First-principles data

With PBEsol, we obtain for CaGa2Al (Pnma) (remark: without LO-TO splitting) a highest optical phonon frequency at Γ of 305 cm^-1.

Calculations on Pd at the Pt position (6-fold site) in La-Pt-Ga compound La3Pt4Ga4 (C2/m) (substitution level 1/12) with r²SCAN yield a lattice constant a of 8.496 angstrom, a unit cell dimension b of 14.43 angstrom, a c-axis lattice parameter of 4.234 angstrom, an average distance from the dopant site to its 6 nearest neighbors of 2.668 angstrom and a relative variation of the volume per atom of 0.018 %.

Calculations on a neutral O interstitial in La2AgCu3As4 (P-4m2) (30-atom cell) with r²SCAN yield a maximum host-atom displacement Δr_max of 0.572 angstrom.

With r2SCAN+D3(BJ), we obtain for Ga2Al2B3As7 (I-4m2) a ΔHf of -0.15 eV atom⁻¹.

Calculations on Ga at the Ge position in palladium germanide Pd2Ge (I4/mmm) (substitution level 1/8) with HSE06 yield an electronic DOS in a window of about ±0.4 eV centered on the Fermi energy of 0.352 states/eV per atom.

Calculations on the Zr-Co-Rh-Ni compound Zr2CoRh2Ni3 (F222) with PET-OMat-S (machine-learned potential) yield a shear modulus (VRH average) of 84.35 GPa, a Young's modulus E in the Hill approximation of 218.5 GPa, a highest Gamma-point phonon wavenumber of the calculated cell of 245.5 cm^-1, an excess enthalpy over a mechanical mixture of Pmmm Zr2Rh3Ni3 and Pmmm Zr2Co3Ni3 of 4.170 meV/atom, an isotropic Poisson ratio (VRH) of 0.295 and a polycrystalline P-wave velocity of 5.594 km s⁻¹.

Calculations on a (001)-oriented surface of Ca-Rh-Sn compound Ca3RhSn3 (C2/m) (14.2 Å thick film) with rVV10 (remark: doubtful: it includes the strain energy of another functional's geometry) yield a surface energy σ of 0.79 J m⁻².

With PET-MAD-S 1.6 (machine-learned potential), we obtain for a (10-10)-oriented surface of rubidium lithium rhodium bromide Rb2LiRhBr6 (P-3m1) (18.9 Å thick film) a surface energy σ of 0.13 J m⁻².

With r²SCAN, we obtain for a (001)-oriented surface of V-Ru compound V3Ru (Cmcm) (10.4 Å thick film) an electronic DOS in a window of about ±0.2 eV centered on the Fermi energy of 0.903 states/eV per atom.

Calculations on a sheet of ZnMoO4 (C2/c) (2 layers) with vdW-DF2 yield an EA of 5.34 eV.

With HSE12s, we obtain for the La-Y-Ni compound La3YNi8 (Cm) an electronic DOS in a window of about ±0.4 eV centered on the Fermi energy of 0.406 states/eV per atom.

With PBEsol, we obtain for a (100)-oriented surface of palladium nickel phosphide PdNiP (P4/nmm) (7.1 Å thick film) an electron work function of 5.11 eV.